DFT results

formula, case, theory, remark, result
the 180° domain wall on (010) in polar orthorhombic (Pca21) HfO2, "with the tetragonal pattern kept and the polar layers shifted by half a cell, strained across the polar axis by +3% along a and 0% along b", HSE06 on r2SCAN+rVV10 geometries, not checked against measurements, domain wall energy 173.6 mJ/m²; barrier to translate the whole wall by one step with each O remaining in its original cation tetrahedron 58.7 mJ/m²
the 180° domain wall on (11-20) in wurtzite MgTe, "the armchair inversion boundary, at -3% biaxial strain across the polar axis", DFT-PBEsol, not checked against measurements, "domain wall energy 98 mJ/m²; ΔE‡ for a one-step displacement of the whole domain wall, per wall area 101.2 mJ/m²; polarization difference across the domain wall 95.7 μC cm⁻²"
180° domain wall on the (010) plane of Pca2_1 Hf0.250Zr0.750O2, "tetragonal mode unchanged in sign across the wall, no offset between polar layers, one random occupation of a 216-site cell", r2SCAN+rVV10, not checked against measurements, "domain wall energy 351 mJ/m²; mean barrier for the wall to move one step, held flat (with oxygen staying in its cation tetrahedron) 27 mJ/m²"
180° ferroelectric domain wall lying in the (10-10) plane of wurtzite Ga0.870Sc0.130N, "inversion boundary IDB* with zigzag structure, one sample of random alloy disorder on 216 sites", r2SCAN+rVV10, not checked against measurements, domain wall energy 277 mJ/m²; average domain wall migration barrier per unit area for a one-step advance of a flat wall 502 mJ/m²
the 180° domain wall on (110) in polar orthorhombic (Pca21) ZrO2, with the tetragonal pattern kept and the polar layers shifted by half a cell, r2SCAN+rVV10, not checked against measurements, "domain wall energy 333.6 mJ/m²; barrier to translate the whole wall by one step with each O remaining in its original cation tetrahedron 12.2 mJ/m²; intrinsic coercive field for rigid wall motion at 0 K, with O atoms staying within their cation tetrahedra 0.77 MV/cm; cross-wall polarization change (O staying in its cation tetrahedron) 107.4 μC cm⁻²; expansion normal to the domain wall 6 pm"
180° ferroelectric domain wall lying in the (10-10) plane of wurtzite Al0.926Mg0.037Hf0.037N, "inversion boundary IDB* with zigzag structure, one sample of random alloy disorder on 216 sites", HSE06 on r2SCAN+rVV10 geometries, not checked against measurements, domain wall energy 222 mJ/m²; average domain wall migration barrier per unit area for a one-step advance of a flat wall 476 mJ/m²
180° ferroelectric domain wall lying in the (11-20) plane of wurtzite Al0.917Sc0.042Y0.042N, "inversion domain boundary of armchair type, one random atomic arrangement on 240 sites, no configurational averaging", LDA on r2SCAN+rVV10 geometries, not checked against measurements, domain wall energy 259 mJ/m²; average domain wall migration barrier per unit area for a one-step advance of a flat wall 268 mJ/m²
180° ferroelectric domain wall lying in the (10-10) plane of wurtzite CdSe, "zigzag-type domain wall, IDB* configuration, strained biaxially by -3% transverse to the polar axis", HSE06 on r2SCAN+rVV10 geometries, not checked against measurements; the cell's two walls may interact, "domain wall energy 115.2 mJ/m²; ΔE‡ for a one-step displacement of the whole domain wall, per wall area 210.3 mJ/m²"
180° ferroelectric domain wall lying in the (31-40) plane of wurtzite GaN, "at +1% biaxial strain transverse to the polar axis, IDB* domain wall, kink-to-kink distance 3½ cells, step carried by the kinks already present", DFT-PBEsol, not checked against measurements, "domain wall energy 334 mJ/m²; ΔE‡ for a one-step displacement of the whole domain wall, per wall area 136.1 mJ/m²; polarization difference across the domain wall 260.1 μC cm⁻²"
180° domain wall on the (100) plane of Pca2_1 Hf0.5Zr0.5O2, "with the tetragonal pattern reversed and the polar layers in register, cations ordered in planes that alternate along c, at -2% biaxial strain across the polar axis", DFT-PBEsol, not checked against measurements; the cell's two walls differ, "domain wall energy 177.1 mJ/m²; energy barrier for rigid translation of the entire wall by one step, O crossing the cation plane 51.7 mJ/m²"
180° domain wall on the (010) plane of Pca2_1 Hf0.75Zr0.25O2, "with the tetragonal pattern reversed and the polar layers in register, which is locally Pbca, cations ordered with one Zr in each 12-atom cell", HSE06 on r2SCAN+rVV10 geometries, not checked against measurements, "domain wall energy -13.9 mJ/m²; energy barrier for rigid translation of the entire wall by one step, O crossing the cation plane 272.5 mJ/m²"
180° domain wall on (11-20) in R3c Li0.841Na0.159NbO3, "the Y wall, one random arrangement of 220 sites", HSE06 on r2SCAN+rVV10 geometries, not checked against measurements, domain wall energy 174 mJ/m²; average domain wall migration barrier per unit area for a one-step advance of a flat wall 30 mJ/m²
the 180° domain wall on (100) in tetragonal BaTiO3, at -2.5% biaxial strain across the polar axis, DFT (r2SCAN), not checked against measurements, "domain wall energy 34.6 mJ/m²; ΔE‡ for a one-step displacement of the whole domain wall, per wall area 203.8 mJ/m²; polarization difference across the domain wall 111.7 μC cm⁻²"
180° ferroelectric domain wall lying in the (11-20) plane of wurtzite ZnS, "inversion domain boundary of armchair type, -2% equibiaxial strain ⊥ c", DFT-PBEsol, not checked against measurements, "domain wall energy 214.5 mJ/m²; ΔE‡ for a one-step displacement of the whole domain wall, per wall area 160.4 mJ/m²; polarization difference across the domain wall 136.3 μC cm⁻²"
180° ferroelectric domain wall lying in the (10-10) plane of wurtzite Al0.750Mg0.167Ta0.083N, "inversion boundary IDB* with zigzag structure, one sample of random alloy disorder on 216 sites", LDA on r2SCAN+rVV10 geometries, not checked against measurements, domain wall energy 189 mJ/m²; average domain wall migration barrier per unit area for a one-step advance of a flat wall 308 mJ/m²
180° domain wall on the (010) plane of Pca2_1 Hf0.929Ce0.071O2, "opposite tetragonal pattern on the two sides, polar layers in registry, local Pbca structure, one random alloy configuration, 168-site supercell", HSE06 on r2SCAN+rVV10 geometries, not checked against measurements, "domain wall energy -17 mJ/m²; mean barrier for the wall to move one step, held flat (with oxygen crossing the cation plane) 298 mJ/m²"
180° ferroelectric domain wall lying in the (10-10) plane of wurtzite Al0.750In0.250N, "inversion boundary IDB* with zigzag structure, one sample of random alloy disorder on 216 sites", LDA on r2SCAN+rVV10 geometries, not checked against measurements, domain wall energy 248 mJ/m²; average domain wall migration barrier per unit area for a one-step advance of a flat wall 540 mJ/m²
the 180° domain wall on (10-10) in wurtzite Al0.667Zn0.167Ti0.167N, "the zigzag inversion boundary IDB*, one random arrangement of 216 sites", LDA on r2SCAN+rVV10 geometries, not checked against measurements, domain wall energy 202 mJ/m²; average domain wall migration barrier per unit area for a one-step advance of a flat wall 359 mJ/m²
180° ferroelectric domain wall lying in the (10-10) plane of wurtzite AlN, zigzag domain wall with the IDB* atomic structure, HSE06 on r2SCAN+rVV10 geometries, not checked against measurements, "domain wall energy 247.9 mJ/m²; ΔE‡ for a one-step displacement of the whole domain wall, per wall area 529.2 mJ/m²"
180° ferroelectric domain wall lying in the (21-30) plane of wurtzite AlP, "IDB*, kink density 1 per 2.5 cells, wall displacement via kink migration", HSE06 on r2SCAN+rVV10 geometries, not checked against measurements, "domain wall energy 230.3 mJ/m²; ΔE‡ for a one-step displacement of the whole domain wall, per wall area 164.7 mJ/m²"
the 180° domain wall on (11-20) in wurtzite ZnO, "the armchair inversion boundary, at -4% biaxial strain across the polar axis", HSE06 on r2SCAN+rVV10 geometries, not checked against measurements, "domain wall energy 207 mJ/m²; ΔE‡ for a one-step displacement of the whole domain wall, per wall area 209.4 mJ/m²"
the 180° domain wall on (100) in polar orthorhombic (Pca21) Hf0.75Ce0.25O2, "with the tetragonal pattern kept and the polar layers shifted by half a cell, cations ordered with one Ce in each 12-atom cell", HSE06 on r2SCAN+rVV10 geometries, not checked against measurements; the cell's two walls may interact, domain wall energy 233.2 mJ/m²; barrier to translate the whole wall by one step with each O remaining in its original cation tetrahedron 22.6 mJ/m²
180° ferroelectric domain wall lying in the (11-20) plane of wurtzite CuBr, armchair polarity inversion boundary, LDA on r2SCAN+rVV10 geometries, not checked against measurements; a lower form on the path isn't counted, "domain wall energy -9.4 mJ/m²; ΔE‡ for a one-step displacement of the whole domain wall, per wall area 60.8 mJ/m²"
180° ferroelectric domain wall lying in the (11-20) plane of wurtzite Al0.833Lu0.167N, "inversion domain boundary of armchair type, one random atomic arrangement on 240 sites, no configurational averaging", HSE06 on r2SCAN+rVV10 geometries, not checked against measurements, domain wall energy 256 mJ/m²
180° ferroelectric domain wall lying in the (21-30) plane of wurtzite BN, "at -2% biaxial strain transverse to the polar axis, IDB* domain wall, kink-to-kink distance 2½ cells, step carried by the kinks already present", HSE06 on r2SCAN+rVV10 geometries, not checked against measurements, "domain wall energy 1020.6 mJ/m²; ΔE‡ for a one-step displacement of the whole domain wall, per wall area 691.3 mJ/m²"
the 180° domain wall on (10-10) in wurtzite AgI, "the zigzag inversion boundary IDB*, at -3% biaxial strain across the polar axis", DFT (r2SCAN), not checked against measurements; a lower form on the path isn't counted, "domain wall energy -19.1 mJ/m²; ΔE‡ for a one-step displacement of the whole domain wall, per wall area 73.2 mJ/m²"
the 180° domain wall on (10-10) in wurtzite SiC, the zigzag inversion boundary IDB*, DFT (r2SCAN), not checked against measurements, "domain wall energy 465 mJ/m²; ΔE‡ for a one-step displacement of the whole domain wall, per wall area 999.6 mJ/m²; polarization difference across the domain wall 381.9 μC cm⁻²"
180° ferroelectric domain wall lying in the (21-30) plane of wurtzite Zn0.500Mg0.500O, "IDB* domain wall, kink-to-kink distance 2½ cells, step carried by the kinks already present, one random site decoration over 216 sites", LDA on r2SCAN+rVV10 geometries, not checked against measurements, domain wall energy 191 mJ/m²
180° ferroelectric domain wall lying in the (10-10) plane of wurtzite Ga0.630Sc0.370N, "inversion boundary IDB* with zigzag structure, one sample of random alloy disorder on 216 sites", r2SCAN+rVV10, not checked against measurements, domain wall energy 200 mJ/m²; average domain wall migration barrier per unit area for a one-step advance of a flat wall 307 mJ/m²
180° ferroelectric domain wall lying in the (11-20) plane of wurtzite Al0.833Yb0.167N, "inversion domain boundary of armchair type, one random atomic arrangement on 240 sites, no configurational averaging", PBEsol on r2SCAN+rVV10 geometries, not checked against measurements, domain wall energy 250 mJ/m²; average domain wall migration barrier per unit area for a one-step advance of a flat wall 227 mJ/m²
the 180° domain wall on (010) in polar orthorhombic (Pca21) Hf0.929Y0.036Nb0.036O2, "with the tetragonal pattern reversed and the polar layers in register, which is locally Pbca, one random arrangement of 168 sites", r2SCAN+rVV10, not checked against measurements, domain wall energy -48 mJ/m²
180° ferroelectric domain wall lying in the (21-30) plane of wurtzite LiI, "IDB*, kink density 1 per 2.5 cells, wall displacement via kink migration", LDA on r2SCAN+rVV10 geometries, not checked against measurements, "domain wall energy 33.6 mJ/m²; ΔE‡ for a one-step displacement of the whole domain wall, per wall area 23.3 mJ/m²"